* orthorhombic copper(III) oxide [No. 43], palladium substituting for copper, substitution level 1/12: DFT-PBEsol substitution energy 0.34 eV